The reaction O-H* + HfCl4 → O-HfCl3* + HCl at a full inhibitor layer of butanethiol (bound by BuSH + NH2* → C4H9S* + NH3; 3.8 per nm²) on monoclinic HfO₂(001) after amination to coverages of 3.8 nm⁻² bridging NH₂ and 3.8 nm⁻² bridging OH (1.06 nm² surface unit cell, gas-phase pressure of 10 Pa) was studied in transition-state theory on optB88-vdW//r2SCAN+rVV10 (remark: not checked against measurements; from a constrained structure, not a true saddle; other bonds change too; the slab has a lower form; the top is only an upper limit; the top may be a constrained point on the way into the layer; with estimated vibrations), where its lg(r_net / s⁻¹) per site, competing pathways excluded, T = 150 °C equals -3.9, its lg(r_net / s⁻¹) per site, competing pathways excluded, T = 250 °C equals -3.4 and its lg(r_net / s⁻¹) per site, competing pathways excluded, T = 350 °C equals -2.9.
Within transition-state theory on r2SCAN+rVV10, the reaction AlMe2(OiPr) → C5H12AlO* + H* (by C-H scission; AlMe2(OiPr) = isopropoxodimethylaluminium) at a full inhibitor layer of acetylacetone (enol) (bound by Hacac → C5H7O2* + ½ H2; 2.7 per nm²) on bare Cu(111) slab (1.48 nm² surface unit cell, gas-phase pressure of 10 Pa) (remark: not checked against measurements; the inhibitors move aside, over an unknown barrier; with estimated vibrations) is found to have a lg(r_net / s⁻¹) per site, competing pathways excluded, T = 150 °C of -10.3.